Calculated properties

When Ba2Ag5BiSe3S3 in Cm is calculated with rev-vdW-DF2 (remark: doubtful: it includes the strain energy of another functional's geometry), the alloy formation enthalpy from the C2/m parent compounds Ba2Ag5BiS6 and Ba2Ag5BiSe6 is 7.508 meV/atom.